According to r2SCAN+rVV10, I/Au(100) with 5.9 I atoms nm⁻² adsorbed on the originally clean surface (1.34 nm² slab cell) (remark: from a provisional projection) has an average I–Au ICOHP of added I bonded to 2 Au of -1.57 eV and an average I–Au ICOBI of added I atoms coordinated to 2 Au of 0.31.